DFT results

22 nm of Si with 4×10²⁰ cm⁻³ P on 1×10¹⁸ cm⁻³ In, after 0.0018 s at 1250 °C by PBEsol => sheet resistance 217 Ω/sq, active dopant at the surface 34.8 10¹⁹ cm⁻³
20 nm P-doped Si layer (1×10²¹ cm⁻³) on a substrate doped with B (1×10¹⁸ cm⁻³) after annealing at 1250 °C for 0.01 s by PBEsol => sheet resistance 179 Ω/sq, active dopant at the surface 42.6 10¹⁹ cm⁻³